DFT results

Ti3NbNi2 (space group P4/mmm, no. 123) / DFT (PBEsol) (remark: without LO-TO splitting) / ω_max(Γ) 300 1/cm
Hf2Nb2Si3 (space group C2/m, no. 12) / PET-MAD-S 1.6 (machine-learned potential) (remark: without LO-TO splitting) / ω_max(Γ) 461 1/cm
YSc2Al2N5 (space group R3m, no. 160) / PET-OMAD-S (machine-learned potential) (remark: without LO-TO splitting) / ω_max(Γ) 706 1/cm
SiH8 (space group I-4m2, no. 119), at 2 GPa / r²SCAN+D3(BJ) (remark: without LO-TO splitting) / ω_max(Γ) 4379 1/cm
Zr4C2PO (space group R-3m) / SevenNet-l3i5 (machine-learned potential) (remark: without LO-TO splitting) / ω_max(Γ) 499 1/cm
MnBiO (space group R-3m, no. 166) / SevenNet-0 (machine-learned potential) (remark: without LO-TO splitting) / ω_max(Γ) 327 1/cm
hcp Sn (space group P63/mmc, no. 194) / SevenNet-l3i5 (machine-learned potential) (remark: without LO-TO splitting) / ω_max(Γ) 72 1/cm; vs experimental value: Sn (β-Sn, I41/amd): highest zone-centre phonon = 132.5 cm⁻¹ (Γ5 mode, neutron scattering)
HfSiSe (space group P4/nmm, no. 129) / DFT (r2SCAN) (remark: without LO-TO splitting) / ω_max(Γ) 340 1/cm
LiSeAsS (space group Cm, no. 8) / GAM (remark: without LO-TO splitting) / ω_max(Γ) 431 1/cm
CuAuNiSn2 (space group P3m1, no. 156) / DFT (LDA) (remark: without LO-TO splitting) / ω_max(Γ) 222 1/cm
CoNi2Cd (space group P4/mmm, no. 123) / DFT (PBEsol) (remark: without LO-TO splitting) / ω_max(Γ) 267 1/cm
SrPbHf2O6 (space group Imm2, no. 44) / DFT (PBEsol) (remark: without LO-TO splitting) / ω_max(Γ) 809 1/cm
BeHg2ZnTe4 (space group P-4m2, no. 115) / DFT (PBEsol) (remark: without LO-TO splitting) / ω_max(Γ) 427 1/cm
Mg2MnSe3 (space group Imm2, no. 44) / DFT (PBEsol) (remark: without LO-TO splitting) / ω_max(Γ) 283 1/cm
ScTi2InN (space group P4/mmm, no. 123) / DFT (PBEsol) (remark: without LO-TO splitting) / ω_max(Γ) 577 1/cm
FeCo2In (space group P4/mmm, no. 123) / DFT (PBEsol) (remark: without LO-TO splitting) / ω_max(Γ) 293 1/cm